Computed values

With optB88-vdW//rev-vdW-DF2, we obtain for CHNH2(ads) on F-precovered Ir(111) with an F areal density of 9.7 × 10^14 cm⁻² (cell cross-section 1.03 nm^2) (remark: the same calculation in rev-vdW-DF2 missed its lab check on clean surfaces) a reaction energy to form it from the gases CH4, NH3 and H2 of -0.82 eV and a change in E_ads with respect to the pristine surface (positive = less strongly bound) of -1.11 eV.

With HSE06 (relaxed in HSE06), we obtain for an interstitial N2 molecule in a-InGaO with In:Ga = 1:2 (relative to N2 gas with EF at the conduction band minimum, for a void-adjacent site whose q = 0 configuration is molecular N2 with neither N metal-bound) (remark: a learned potential made the glass; not checked against measurements; without dispersion; one site in one model) an E^f (q = 0) of 1.53 eV.

Calculations on interstitial H near the interface of nitrided SiO2 on 4H-SiC(11-20) (1.5 Å into the 4H-SiC from interface 2, bonded to 1 N at charge +1, bonded to 2 Si at charge -1, Fermi level at the VBM of 4H-SiC, against H2 molecules) with HISS (remark: one site in one model; not checked against measurements) yield a defect formation energy E_f for q = +1 of -0.12 eV and a defect formation energy E_f for q = 0 of 2.22 eV.

With HSE06, we obtain for O_i in a-In-Ga-Zn-O (In:Ga:Zn = 1:3:6) (at a site where it rests at charge 0 as a peroxide ion, with O bonded to Ga at 1.92 Å, Zn at 2.13 Å, Zn at 2.19 Å, and O bonded to Zn at 2.08 Å, Ga at 2.08 Å, Fermi level at the conduction band minimum, against ½O2) (remark: a learned potential made the glass; not checked against measurements, and a related check on crystals missed; one site in one model) an E^f (q = 0) of 1.02 eV.

Calculations on F_i in a-In-Ga-Zn-O (In:Ga:Zn = 4:1:1) (fluoride site at q = -1, F–In bond lengths 2.08, 2.15 and 2.26 Å, EF at the CBM, referenced to ½F2) with DD-PBE0 (remark: a learned potential made the glass; not checked against measurements; one site in one model) yield an E^f (q = -1) of -3.05 eV.

With r2SCAN+rVV10//rev-vdW-DF2, we obtain for the CH2CHCC/Mo(110) adsorption system (remark: the same calculation in rev-vdW-DF2 missed its lab check) a formation energy referenced to gas-phase CH4 and H2 of 3.04 eV.

With HSE06 (relaxed in HSE06), we obtain for interstitial O in amorphous In-Zn oxide (In:Zn = 1:1) (at a site where it rests at charge 0 as a peroxide ion, with O bonded to Zn at 1.97 Å, In at 2.33 Å, In at 2.40 Å, and O bonded to In at 2.17 Å, Zn at 2.35 Å, In at 2.38 Å, Fermi level at the conduction band minimum, against ½O2) (remark: a learned potential made the glass; not checked against measurements, and a related check on crystals missed; one site in one model) an E^f (q = 0) of 0.83 eV, an E^f (q = -1) of 0.68 eV and an E^f (q = -2) of -0.13 eV.

Calculations on atomic Si adsorbed on Si-terminated C49-TiSi2(021) (axes a < c < b) with r2SCAN+rVV10//rev-vdW-DF2 (remark: the same calculation in rev-vdW-DF2 missed its lab check) yield a formation energy referenced to gas-phase SiH4 and H2 of -0.20 eV.

With optB88-vdW//rev-vdW-DF2, we obtain for cyclo-C(CC)CCHCHCH adsorbed on the Al/Co-terminated CoAl(110) surface (remark: the same calculation in rev-vdW-DF2 missed its lab check) a formation energy referenced to gas-phase CH4 and H2 of 8.70 eV.

Calculations on CC(C)CHCHCC adsorbed on Ru(10-15) with r2SCAN+rVV10//rev-vdW-DF2 (remark: the same calculation in rev-vdW-DF2 missed its lab check) yield a formation energy referenced to gas-phase CH4 and H2 of 7.74 eV.

Calculations on CH2 adsorbed on W(110) with rev-vdW-DF2 (remark: this method missed its lab check) yield a formation energy referenced to gas-phase CH4 and H2 of 0.04 eV.

Calculations on CH3CH2CH2CH adsorbed on Al/Ni-terminated NiAl(110) with r2SCAN+rVV10//rev-vdW-DF2 (remark: the same calculation in rev-vdW-DF2 missed its lab check) yield a formation energy referenced to gas-phase CH4 and H2 of 3.49 eV.

Calculations on Al(hfac)Cl adsorbed on Al-terminated θ-CuAl2(001) (hfac: hexafluoroacetylacetonate) with r2SCAN+rVV10//rev-vdW-DF2 (remark: the same calculation in rev-vdW-DF2 missed its lab check) yield a formation energy (against Al(s), HCl(g), H2O(g), CH4(g), HF(g) and H2(g)) of 5.14 eV.

Calculations on the Al(331) surface vacancy (fcc) (surface reconstruction not considered) with r²SCAN (remark: not checked against measurements) yield an E^f with respect to bulk of 0.20 eV.

With rev-vdW-DF2, we obtain for RhOCp adsorbed on Rh(211) (remark: this method missed its lab check; a bond is so stretched that an adsorbate may be little more than its pieces) a ΔEf [Rh(s), CH4(g), H2O(g), H2(g) reference] of 3.87 eV.

Calculations on a substitutional fluorine impurity (F_O) in an amorphous oxide of In and Ga in the atomic ratio 3:1 (site-averaged, EF at the CBM, relative to ½F2 and ½O2) with HISS (remark: a learned potential made the glass; not checked against measurements; some sites trap no further electrons) yield an E^f (q = +1) of -0.75 eV.

With rev-vdW-DF2, we obtain for the CH3CH(CH3)NC(CH3)N/Cu(111) adsorption system (remark: this method missed its lab check) a reaction energy to form it from the gases CH4, NH3 and H2 of 4.53 eV.

Calculations on SiH2CH3 adsorbed on the Si-terminated (10-11) surface of hexagonal MoSi2 with r2SCAN+rVV10//rev-vdW-DF2 (remark: the same calculation in rev-vdW-DF2 missed its lab check; some starts fell apart, so it may be short-lived) yield a reaction energy to form it from the gases CH4, SiH4 and H2 of -0.76 eV.

With rev-vdW-DF2, we obtain for the CH3N(C)CH2CN(CH)CH3/Co(0001) adsorption system (remark: this method missed its lab check) a reaction energy to form it from the gases CH4, NH3 and H2 of 6.68 eV.

Calculations on substitutional F at the O site in low-density amorphous InGaZnO4 (ρ = 5.53 g/cm³) (O site, pre-defect bonds 1.81/1.90 Å to Ga and 2.14 Å to In, EF = EC, vs. ½F2 and ½O2) with HISS (remark: a learned potential made the glass; not checked against measurements; one site in one model) yield an E^f (q = +1) of -0.85 eV.

With r2SCAN+rVV10//rev-vdW-DF2, we obtain for N(CH3)2* on Al-terminated RuAl(100) (remark: the same calculation in rev-vdW-DF2 missed its lab check) a reaction energy to form it from the gases CH4, NH3 and H2 of 1.15 eV.

Calculations on vacant O site near the boundary between non-crystalline ZrO2 and non-crystalline Al2O3 (a-Al2O3 side, 2.0 Å from interface 2, local coordination 3 Al + 1 Zr, Fermi level at the valence band maximum of a-ZrO2, O2 molecule reference) with r²SCAN (remark: one site in one model; not checked against measurements) yield a defect formation energy E_f for q = 0 of 6.42 eV.

Calculations on SiH3SiH2SiH2 adsorbed on Si-terminated tetragonal WSi2(112) with RPBE//rev-vdW-DF2 (remark: the same calculation in rev-vdW-DF2 missed its lab check) yield a formation energy referenced to gas-phase SiH4 and H2 of -0.23 eV.

Calculations on SiBr2Cl* on Si-terminated Mo5Si3(110) with optB88-vdW//rev-vdW-DF2 (remark: the same calculation in rev-vdW-DF2 missed its lab check) yield a formation energy relative to HCl(g), SiH4(g), HBr(g) and H2(g) of -3.69 eV.

Calculations on CH3C(O)CHC(CH2)O/RhSi(011) (MnP-type, Si-terminated, axes b < a < c) with r2SCAN+rVV10//rev-vdW-DF2 (remark: the same calculation in rev-vdW-DF2 missed its lab check) yield a reaction energy to form it from the gases CH4, H2O and H2 of 4.24 eV.

With RPBE//rev-vdW-DF2, we obtain for CH3NC(CH3)N adsorbed on Ru/Si-terminated CsCl-type RuSi(110) (remark: the same calculation in rev-vdW-DF2 missed its lab check) a reaction energy to form it from the gases CH4, NH3 and H2 of 4.85 eV.

Calculations on SiH2Br adsorbed on Si-terminated ZrSi2(021) (axes c < a < b) with r2SCAN+rVV10//rev-vdW-DF2 (remark: the same calculation in rev-vdW-DF2 missed its lab check) yield a reaction energy to form it from the gases SiH4, HBr and H2 of -2.07 eV.

Calculations on NH2NH adsorbed on Mo/N-terminated β-Mo2N(001) with r2SCAN+rVV10//rev-vdW-DF2 (remark: the same calculation in rev-vdW-DF2 missed its lab check) yield a formation energy referenced to gas-phase NH3 and H2 of -0.03 eV.

With r2SCAN+rVV10//rev-vdW-DF2, we obtain for SiI2N(C(CH3)(NCH3))(CH3)* on Ni-terminated δ-Ni2Si(100) (b < a < c setting) (remark: the same calculation in rev-vdW-DF2 missed its lab check; some starts fell apart, so it may be short-lived) an E_f vs. CH4(g), NH3(g), SiH4(g), HI(g) and H2(g) of -0.06 eV.

Calculations on a-In-Ga-O (In:Ga = 2:1) containing an O_i defect (peroxide-type site, coordination in charge state 0: O_a (Ga 1.86 Å, In 2.17 Å), O_b (In 2.22 Å, In 2.52 Å), Fermi level: CBM, reference: ½O2) with r²SCAN (remark: a learned potential made the glass; not checked against measurements, and a related check on crystals missed; one site in one model; includes a lasting rearrangement of the glass) yield an E^f (q = -2) of -0.78 eV.

With HSE06 (relaxed in HSE06), we obtain for N on O's site in amorphous In-Zn oxide (In:Zn = 1:5) (at an O site originally bonded to Zn at 2.02 Å, Zn at 2.04 Å, Zn at 2.05 Å, In at 2.30 Å, Fermi level at the conduction band minimum, against ½N2 and ½O2) (remark: a learned potential made the glass; not checked against measurements, and a related check on crystals missed; one site in one model) an E^f (q = +1) of 4.88 eV, an E^f (q = 0) of 4.58 eV and an E^f (q = -1) of 3.78 eV.

Calculations on Si-terminated TaSi2(10-12) with an adsorbed H atom with r2SCAN+rVV10//rev-vdW-DF2 (remark: the same calculation in rev-vdW-DF2 missed its lab check) yield a ΔEf (vs. H2(g)) of -0.46 eV.